DFT results

DFT-r2SCAN gives intermetallic Zr9Ni11 (space group I4/m) a colour CIELAB (L*) of 76, a colour CIELAB (a*) of 1, a colour CIELAB (b*) of -2 and a colour CIELAB (C*) of 2.

r2SCAN+rVV10 predicts that La3BiO (space group Pm-3m) has a colour CIELAB (L*) of 67, a colour CIELAB (a*) of 8, a colour CIELAB (b*) of -1 and a colour CIELAB (C*) of 8.

DFT-r2SCAN gives Mo3B2 (molybdenum boride) (space group P4/mbm) a colour CIELAB (L*) of 81, a colour CIELAB (a*) of 3, a colour CIELAB (b*) of 8 and a colour CIELAB (C*) of 8.

DFT-r2SCAN gives intermetallic PdCu2Zn (space group P4/mmm) a colour CIELAB (L*) of 85, a colour CIELAB (a*) of 1, a colour CIELAB (b*) of 5 and a colour CIELAB (C*) of 5.